{"formula": "gas-phase silylation reaction IrCl₃ + SiHCl₃ → Ir(SiCl₃)Cl₂ + HCl", "xc": "ωB97X-D3(BJ)", "interatomic distance R(Ir-Si) of the newly created bond in the first product [Å]": 2.30, "Mayer bond index for the Ir-Si bond formed in the first product": 1.03, "charge on Ir in the first product from Hirshfeld population analysis [e]": 0.18, "r(H–Cl) for the bond formed in the second product [Å]": 1.28, "H–Cl Mayer bond order in the second product (new bond)": 0.99}